Calculated properties

La3BiO6 (R-3), interstitial Co
functional: r2SCAN, against HSE06's band edges
acceptor ionization energy ΔE_A from the valence band edge: 2.26 eV
deepest defect transition level, from the nearer of the VBM and CBM: 1.68 eV

tellurium pentoxide (Te₂O₅) (P2₁), Ta_{Te}
functional: r2SCAN, against HSE06's band edges
acceptor ionization energy ΔE_A from the valence band edge: 0.91 eV
deepest defect transition level, from the nearer of the VBM and CBM: 0.91 eV
defect luminescence band maximum: 1.31 eV
classical carrier capture barrier ΔE_b: 0.46 eV

As4 Be2 Ge1 Sn1 (I4̄), Si_{As}
functional: r2SCAN, against HSE06's band edges
acceptor ionization energy ΔE_A from the valence band edge: 0.07 eV
deepest defect transition level, from the nearer of the VBM and CBM: 0.07 eV

alpha-Si3N4 (P31c), In on Si's site
functional: r2SCAN, against HSE06's band edges
acceptor ionization energy ΔE_A from the valence band edge: 1.00 eV
deepest defect transition level, from the nearer of the VBM and CBM: 1.00 eV
defect luminescence band maximum: 4.34 eV
classical carrier capture barrier ΔE_b: 5.91 eV